Computed values

At the Boltzmann equation in the hybrid HSE06 level, calcite-type VBO₃ (temperature: 300) shows a mode-averaged relative phonon linewidth ⟨Γ/ω⟩ (HSE06 + BTE, 300 K) of 0.57 % and a fractional contribution of the wave-like channel to κ_ph at T = 300 K (BTE, HSE06 force constants) of 0.83 %.
At the DFT-r2SCAN level, gallium phosphide (GaP) in P6₃mc shows a mass per unit volume of 4.13 g/cc, a ΔE vs. competing phases of -457 meV/atom and a cohesive energy of 3.64 eV/atom. As measured, GaP (F-43m) has a cohesive energy of 3.56 eV per atom. As measured, GaP (zincblende, F-43m) has a density of 4.13 g/cm³ (300 K).